Calculated properties

With RPBE//rev-vdW-DF2, we obtain for Ru(dmpd)2 adsorbed on Ru(0001) precovered with 10.1 H per nm² (1.59 nm² cell, dmpd: 2,4-dimethylpentadienyl) (remark: the same calculation in rev-vdW-DF2 missed its lab check on clean surfaces; the search may have missed a lower arrangement of the layer) an E_ads (negative if bound) of 1.46 eV and an adsorption energy relative to that on the clean surface (positive = destabilized) of 0.55 eV.